First-principles data

Task: estimate the LAK with a full core hole on r2SCAN geometries result for the O atom (of those within 4 Å) whose 1s level changes most at an O vacancy (charge 0) in amorphous indium gallium zinc oxide with an atomic ratio of In:Ga:Zn = 1:2:1 (remark: such values missed their lab check; a learned potential made the glass; some sites include a lasting rearrangement of the glass).
Answer: dispersion (1 s.d.) of oxygen K-edge X-ray absorption centroids across 32 sites 0.26 eV, site-averaged O K-edge NEXAFS centroid for the 7 atoms with a first coordination shell of 2 Ga and 1 Zn (528–548 eV window, 1 eV broadening, calibrated to the experimental peak position of ZnO) 538.73 eV, site-averaged O K-edge NEXAFS centroid for the 3 atoms with a first coordination shell of 2 In and 1 Ga (528–548 eV window, 1 eV broadening, calibrated to the experimental peak position of ZnO) 538.35 eV, site-averaged O K-edge NEXAFS centroid for the 4 atoms with a first coordination shell of 1 In and 2 Ga (528–548 eV window, 1 eV broadening, calibrated to the experimental peak position of ZnO) 538.62 eV, site-averaged O K-edge XANES centroid for O coordinated by 1 In + 1 Ga + 1 Zn (9 sites, range 528–548 eV, broadening 1 eV, aligned to the experimental ZnO peak) 538.57 eV and site-averaged O K-edge XANES centroid for O coordinated by 1 In + 1 Ga + 2 Zn (3 sites, range 528–548 eV, broadening 1 eV, aligned to the experimental ZnO peak) 538.63 eV